Calculated properties

Crystal; Space group; System; Theory; Remark; Result; experiment
NaLiSrSiO4; I-4, no. 82; (001) in-plane biaxial strain of -2%; AM05; -; average volume per atom 11.9 Å^3/atom; -
Zn3HgS3Se; Pm, no. 6; -; hybrid DFT (HSE06); -; calculated band gap 1.65 eV; -
ordered SnS0.5Te0.5; R-3m, no. 166; -; hybrid DFT (HSE06); -; calculated band gap 0.00 eV; -
Hf2SnGeO8; C222; -; DFT (r2SCAN); without LO-TO splitting; ω_max(Γ) 837 cm⁻¹; -
ordered InP0.4As0.6; Cm, no. 8; -; GFN1-xTB (tight binding); -; θ_D from elastic constants 205.6 K; -
Sc2AgSn intermetallic; Fm-3m, no. 225; -; DFT (r2SCAN); -; "elastic stiffness coefficient c44 54.77 GPa; ν_H 0.343"; -
AlB4N3P2; R3m, no. 160; -; LAK; -; m_e* 0.45 mₑ; -
CrB-type calcium monosilicide; Cmcm, no. 63; -2% uniaxial deformation along [100]; DFT (LDA); -; "density of states N(E) averaged over approximately E_F ± 0.2 eV 0.485 states/eV per atom; avg. Fermi velocity v_F 3.871 10⁵ m/s; E_strain 2.510 meV/atom; uniaxial stress (tension positive) -1.793 GPa"; -
Cs3NaMoWO8; P3m1, no. 156; (0001) in-plane biaxial strain of +1%; vdW-DF3-opt1; -; average volume per atom 20.1 Å^3/atom; -
Ni6Ga4MgAl; I4/mmm; -; MACE-MPA-0 (machine-learned potential); -; lowest optical phonon frequency at Γ (imaginary shown as negative) 71.49 cm⁻¹; -
gallium orthovanadate; F-43m, no. 216; -; DFT (PBEsol); without LO-TO splitting; ω_max(Γ) 1022 cm⁻¹; -
lanthanum sesquioxide; Pnma, no. 62; -; DFT (PBEsol); -; total (electronic + ionic) dielectric constant 36.1; La2O3 (phase not stated): static permittivity = 30 (gate dielectric material)